{"compound": "α-cristobalite SiO2(101) with 4.9 single silanols per nm²", "system": "surface O atom (bonded to Si, and to V of the adsorbate; 0.1 Å above the adsorbate-free surface's top heavy atom) beside the adsorbed product of the step O-VOCl2* + H2O → O-VOCl(OH)* + HCl (earlier: VOCl3 binds at O-H and loses Cl as HCl), coverage 0.61 per nm²", "method": "r²SCAN+rVV10", "remark": "the product may have lower forms", "r(O-Si) [Å]": 1.63, "oxygen–vanadium bond distance to the adsorbate [Å]": 1.75}
{"compound": "monoclinic hafnium oxide", "system": "pair made of a Lu-on-Hf substitution and a W-on-Hf substitution, charge 0, spin 1/2, about C1 symmetry, nucleus: W with 7 O at 1.92 to 2.22 Å, part of the defect and with the most spin", "method": "HSE06", "N↑ − N↓ in the atom's Voronoi cell [electrons]": 0.760, "PAW-sphere s spin population of the atom [electrons]": 0.041, "p-orbital spin population in the atom's PAW sphere [electrons]": 0.003, "d contribution to the site's PAW-sphere spin magnetisation [electrons]": 0.738, "f-orbital spin population in the atom's PAW sphere [electrons]": 0.001}
{"compound": "β-Si₃N₄(0001) terminated with 6.0 NH₂ and 6.0 NH groups per nm²", "system": "reaction N-Ta(NH2)2(NMe2)2* + NH3 → N-Ta(NH2)3(NMe2)* + HNMe2 (co-reactant's ligand exchange; following N-H* + Ta(NMe2)5 → N-Ta(NMe2)4* + HNMe2 and then N-Ta(NMe2)4* + NH3 → N-Ta(NH2)(NMe2)3* + HNMe2 and then N-Ta(NH2)(NMe2)3* + NH3 → N-Ta(NH2)2(NMe2)2* + HNMe2; the grafted Ta is bonded to one NH of the surface), slab area 1.50 nm² per cell", "method": "rev-vdW-DF2//r²SCAN+rVV10", "remark": "r2SCAN+rVV10 missed its lab check on barriers", "E_act (adsorbed reactants → TS) [eV]": 0.86, "E(TS) − E(separated reactants) [eV]": 0.44, "back-reaction barrier from the surface-bound products [eV]": 0.24}
{"compound": "monoclinic zirconia", "system": "pair made of a Nb-on-Zr substitution and the O vacancy, charge -1, spin 1, on the O site with 4 Zr at a mean 2.21 Å, about C1 symmetry, nucleus: Zr with 6 O at 2.08 to 2.20 Å, 3.31 Å from the atom with the most spin", "method": "r²SCAN on HSE06 geometries", "remark": "not checked against measurements", "quadrupolar coupling constant of ⁹¹Zr [MHz]": -40.0}